With GGA-PBEsol, we obtain for ordered W0.8Mo0.2 (0001) (R-3m) (13.6 Å thick film) an E_surf of 3.9 J m⁻².
Calculations on Cs2PtH6 (110) (Fm-3m) (9.4 Å thick film) with PET-OMat-S (machine-learned potential) yield an E_surf of 0.2 J m⁻².
With r²SCAN, we obtain for body-centered cubic K (001) (13.0 Å thick film) (remark: doubtful: it includes the strain energy of another functional's geometry) an E_surf of 0.1 J m⁻². In the lab, K (bcc, Im-3m) shows a mean surface energy of 0.149 J/m².
Calculations on corundum-type Ti2O3 (0001) (4.7 Å thick film) with revPBE (remark: doubtful: it includes the strain energy of another functional's geometry) yield an E_surf of 1.0 J m⁻².
With EAM (force field), we obtain for Ta (001) (Im-3m) (21.3 Å thick film) an E_surf of 2.0 J m⁻². Measurements on Ta (Im-3m) find a mean surface energy of 2.5 J/m² (solid at melting point).
Calculations on In2CS (11-20) (R3m) (7.6 Å thick film) with PET-MAD-S 1.6 (machine-learned potential) yield an E_surf of 0.9 J m⁻².
Calculations on ordered In0.5Ga0.5N (10-10) (R-3m) (3.7 Å thick film) with LDA (remark: doubtful: it includes the strain energy of another functional's geometry) yield an E_surf of 1.8 J m⁻².
With GGA-PBE, we obtain for VWSi4 (010) (Cmmm) (11.7 Å thick film) (remark: doubtful: it includes the strain energy of another functional's geometry) an E_surf of 2.3 J m⁻².